Simulation summary

Formula & Space group & System & Functional & Result & experiment \\
\hline
bcc cobalt metal & - & - & r2SCAN meta-GGA & net magnetic moment μ 1.93 μB per atom & saturation moment per atom 1.41 μB (bcc) \\
ZrMoN2 & No. 164 & +1% equibiaxial strain in (11-20) & optB86b-vdW & density of states within about 0.2 eV of the Fermi energy 0.327 states/eV per atom & - \\
ordered In0.25Ga0.75Te & No. 156 & - & r²SCAN+D3(BJ) & electron effective mass m* 0.30 m₀ & - \\
3C-SiC & F-43m & +1.2% shear strain between [001] and [110] & GW (G0W0@PBE) & computed minimum direct band gap 5.514 eV & unstrained SiC (cubic, F-43m): smallest direct gap 6.0 eV (300 K) \\
ordered Hf0.5Zr0.5Se2 & - & ultrathin sheet, biaxial in-plane strain ε = +2.4% & DFT (PBEsol) & valence band maximum below the vacuum level 5.74 eV & - \\
Mg3Zn5S7Se & No. 156 & (11-20)-plane biaxial strain: +2%, cell clamped out of plane & PW91 & computed minimum direct band gap 1.561 eV & - \\
RuNiAl2 & No. 123 & - & MACE-MPA-0 (machine-learned potential) & lowest optical phonon frequency at Γ (imaginary shown as negative) 151.0 cm^-1 & - \\
ordered AlSe0.5S0.5 & No. 187 & - & DFT-LDA & direction-averaged hole mass mh (harmonic mean) 0.474 m₀ & - \\
ordered MoS1.5Se0.5 & No. 156 & uniaxial strain ∥ [0001]: -3%, transverse dimensions constant & PBE0@PBE & computed minimum direct band gap 2.449 eV & - \\
TiCoSi & No. 189 & -1% [1-100] uniaxial strain & MACE-MPA-0 (machine-learned potential) & E_strain 0.647 meV per atom; σ (uniaxial, tension positive) -1.622 GPa & - \\
Co3NiSi4 & R3 & +2% biaxial strain in the (11-20) plane & DFT-LDA & computed energy gap 0.00 eV & - \\
Cd2GaIn3O8 & R-3m & - & DFT (PBEsol) & volume per atom 13.3 Å^3/atom & - \\